Computed values

crystal	symmetry	case	method	remark	result
TaNb3B4	Pm-3m	-	LAK	-	average DOS within approximately ±0.4 eV of the Fermi level 0.189 states/eV per atom
Al2Ag3Au8	#65	-	N12	-	average DOS within approximately ±0.4 eV of the Fermi level 0.299 states/eV per atom
CoFeVTi	#216	-	r2SCAN	doubtful	average DOS within approximately ±0.4 eV of the Fermi level 0.784 states/eV per atom; spin polarization near the Fermi level 52.68 %; maximum local spin moment 1.628 Bohr magnetons
Ti2NAs	#194	Pb substituting for Ti, substituted fraction x = 1/16	vdW-DF-cx	-	average DOS within approximately ±0.4 eV of the Fermi level 0.451 states/eV per atom
hP12-WB2	-	Au substituting for W, 25% Au-doped	PBEsol	-	average DOS within approximately ±0.4 eV of the Fermi level 0.264 states/eV per atom
NbO	#221	-	PBEsol+SOC	-	average DOS within approximately ±0.4 eV of the Fermi level 0.405 states/eV per atom
MoTiBa2O6	#139	neutral interstitial B atom, 30-atom supercell	SCAN+rVV10	-	average DOS within approximately ±0.4 eV of the Fermi level 0.413 states/eV per atom
ordered Hf0.5Ti3.5CN	#25	O substituting for N (next to 2 Hf and 4 Ti), substituted fraction x = 1/6	PBEsol	-	average DOS within approximately ±0.4 eV of the Fermi level 0.572 states/eV per atom
Ge2Si3C3	#38	neutral C vacancy (site 2 of 2), 32-atom supercell	r2SCAN	-	average DOS within approximately ±0.4 eV of the Fermi level 0.140 states/eV per atom
Pt2CuAl	I4/mmm	Sn substituting for Al, 1 in 8	r2SCAN	-	average DOS within approximately ±0.4 eV of the Fermi level 0.239 states/eV per atom
Zn5Pd4Sr2	#69	-	SCAN+rVV10	-	average DOS within approximately ±0.4 eV of the Fermi level 0.333 states/eV per atom
A15 Nb3Si	Pm-3n	-	r2SCAN+rVV10	-	average DOS within approximately ±0.4 eV of the Fermi level 1.056 states/eV per atom
AlNb4C2P	#187	Hg substituting for Al, substituted fraction x = 1/4	LDA	-	average DOS within approximately ±0.4 eV of the Fermi level 0.397 states/eV per atom
Sc4AlInSe2	P2/m	-	OFR2	-	average DOS within approximately ±0.4 eV of the Fermi level 0.460 states/eV per atom
ZnPd3La2Ge4	#21	-	r2SCAN+SOC	-	average DOS within approximately ±0.4 eV of the Fermi level 0.390 states/eV per atom
IrHfSr2O6	#12	neutral Sr interstitial, 30-atom supercell	r2SCAN	-	average DOS within approximately ±0.4 eV of the Fermi level 0.268 states/eV per atom; spin polarization near the Fermi level -28.59 %; cell spin magnetic moment 0.990 Bohr magnetons; maximum local spin moment 0.260 Bohr magnetons